First-principles data

r2SCAN on HSE06 geometries run on corundum (aluminum oxide), Mo on the Al site (Mo_Al), charge -1, spin 1, about C3 symmetry, nucleus: Mo with 6 O at 2.10 to 2.12 Å, part of the defect and with the most spin (remark: transition-metal guests' couplings missed their lab check; the orbital term is left out, and may be large) finished: ⁹⁵Mo Fermi contact coupling = 104 MHz, molybdenum-95 axial hyperfine coupling b (A∥ = a + 2b) = 13.8 MHz